Computed values

formula; theory; remark; log10 of the rate constant in cm³ molecule⁻¹ s⁻¹ (100 °C, high-pressure limit); log10 of the rate constant in cm³ molecule⁻¹ s⁻¹ (200 °C, high-pressure limit); log10 of the rate constant in cm³ molecule⁻¹ s⁻¹ (300 °C, high-pressure limit); log10 of the rate constant in cm³ molecule⁻¹ s⁻¹ (400 °C, high-pressure limit)
the gas-phase ligand exchange SiF3CH3 + Al(CH3)3 → SiF2(CH3)2 + Al(CH3)2F; transition-state theory with Eckart tunneling on PBE0-D3(BJ)//ωB97X-D3(BJ); not checked against measurements; -22.3; -20.8; -19.8; -19.0